First-principles data

Within r2SCAN, YMg5Rh6 [Cmmm] is found to have an average Y Bader charge of 1.55 e, an average Mg Bader charge of 1.58 e and an average Rh Bader charge of -1.57 e.